First-principles data

According to LAK on r²SCAN geometries, an O atom (bonded to 3 Ga; 3.74 Å from the defect) at interstitial H (charge +1; as a hydroxyl; nearest metals Ga at 2.4 Å, Ga at 2.4 Å, Ga at 2.8 Å, Zn at 3.0 Å and Ga at 3.1 Å) in amorphous mixed oxide of indium, gallium and zinc in the atomic proportions 1:4:1 (remark: such values missed their lab check; a learned potential made the glass) has a ¹⁷O QCC (C_Q) of 4.97 MHz.
At the HSE06 on r²SCAN geometries level, an O atom (bonded to 4 In at 2.18 to 2.24 Å) in amorphous mixed oxide of indium, gallium and zinc in the atomic proportions 10:1:1 (melt-quench model no. 7, without defects) (remark: such values missed their lab check; a learned potential made the glass) shows a ¹⁷O QCC (C_Q) of -3.78 MHz.
According to r2SCAN, an O atom (bonded to 1 In, 1 Ga and 1 Zn; 3.47 Å from the defect) at an O vacancy holding one H (charge -1; as H on metal; the missing O was bonded to 1 Ga and 2 Zn; nearest metals Zn at 1.4 Å, Ga at 1.8 Å, Zn at 2.0 Å, Zn at 3.4 Å and In at 3.6 Å) in amorphous mixed oxide of indium, gallium and zinc in the atomic proportions 1:1:4 (remark: such values missed their lab check; a learned potential made the glass; it may ionize in a larger cell; metals trap two of the electrons, and in HSE06 such forms are almost never as stable as charge +1) has a ¹⁷O QCC (C_Q) of -3.29 MHz and a η (EFG) of 0.69.
At the r2SCAN level, an O atom (bonded to 1 In, 1 Ga and 1 Zn; 2.90 Å from the defect) at an O vacancy holding one H (charge +1; as H on metal; the missing O was bonded to 1 Ga and 3 Zn; nearest metals Zn at 1.7 Å, Zn at 2.1 Å, Ga at 2.7 Å, Zn at 2.7 Å and Ga at 3.5 Å) in amorphous In-Ga-Zn oxide (In:Ga:Zn = 1:3:6) (remark: such values missed their lab check; a learned potential made the glass) shows a ¹⁷O QCC (C_Q) of 5.10 MHz and a η (EFG) of 0.24.
According to LAK on r²SCAN geometries, an O atom (bonded to 2 In and 1 Ga; 2.57 Å from the defect) at an O vacancy holding one H (charge -1; as H on metal; the missing O was bonded to 1 In, 1 Ga and 2 Zn; nearest metals In at 1.7 Å, Zn at 2.1 Å, Zn at 2.2 Å, Ga at 2.6 Å and Ga at 3.5 Å) in amorphous In-Ga-Zn oxide (In:Ga:Zn = 1:1:2) (remark: such values missed their lab check; a learned potential made the glass; metals trap two of the electrons, and in HSE06 such forms are almost never as stable as charge +1) has a ¹⁷O QCC (C_Q) of -4.86 MHz.
According to r2SCAN, an O atom (bonded to 4 In at 2.07 to 2.26 Å) in amorphous In-Zn mixed oxide with a molar In-to-Zn ratio of 1:1 (melt-quench model no. 5, without defects) (remark: such values missed their lab check; a learned potential made the glass) has a ¹⁷O QCC (C_Q) of -1.48 MHz and a η (EFG) of 0.61.
According to LAK on r²SCAN geometries, an O atom (bonded to 2 In and 2 Zn; 3.59 Å from the defect) at an O vacancy (charge +2; the missing O was bonded to 3 Zn; nearest metals Zn at 2.1 Å, Zn at 2.2 Å, Zn at 2.8 Å, Zn at 2.8 Å and Zn at 3.2 Å) in amorphous In-Zn mixed oxide with a molar In-to-Zn ratio of 1:2 (remark: such values missed their lab check; a learned potential made the glass) has a ¹⁷O QCC (C_Q) of -2.27 MHz.
At the HSE06 on r²SCAN geometries level, an O atom (bonded to 1 In and 2 Ga; 3.00 Å from the defect) at an O vacancy holding one H (charge +1; as H on metal; the missing O was bonded to 1 In and 2 Ga; nearest metals Ga at 1.6 Å, In at 2.2 Å, Ga at 2.8 Å, In at 3.4 Å and Ga at 3.6 Å) in amorphous In-Ga mixed oxide with a molar In-to-Ga ratio of 1:1 (remark: such values missed their lab check; a learned potential made the glass; includes a lasting rearrangement of the glass) shows a ¹⁷O QCC (C_Q) of 2.80 MHz.